First-principles data

pristine TiN (100) facet, surface Ti atom (bonded to H and 5 N; 0.1 Å below the adsorbate-free surface's top heavy atom; one of 2 alike) beside intact adsorbed trisilylamine, adsorbate coverage of 0.86 per nm² by PBEsol ΔSCF on r2SCAN+rVV10 geometries (remark: its lab check passed, but had no case like this; at best metastable, as a reacted form is lower) → core-level Ti 2p3/2 binding-energy shift (relative to the substrate's own line) 0.04 eV
clean C54 TiSi$_{2}$(001) surface, surface Ti atom (bonded to H and 8 Si, and to Si of the adsorbate; level with the adsorbate-free surface's top heavy atom) beside intact adsorbed trisilylamine, adsorbate coverage of 0.64 per nm² by r2SCAN ΔSCF on r2SCAN+rVV10 geometries (remark: its lab check passed, but had no case like this; the thin slab distorts; the surface is metastable, as it has a lower form; at best metastable, as a reacted form is lower; a bond of the surface opens) → core-level Ti 2p3/2 binding-energy shift (relative to the substrate's own line) 0.48 eV, initial-state part of the Ti 2p3/2 shift (relative to the substrate's own line) 0.78 eV, final-state (screening) part of the Ti 2p3/2 shift (relative to the substrate's own line) -0.30 eV